Simulation summary

Within DFT (PBE), C-type lanthanum sesquioxide is found to have a mean electron effective mass of 0.67 m_e.
ordered Sb₂Se₁.₅Te₁.₅ (Pmn2₁) (-0.5% biaxial strain in the (010) plane) was studied in DFT-LDA (remark: doubtful: the k-points may have missed a band edge, or a crossing of bands), where its mean electron effective mass equals 0.16 m_e.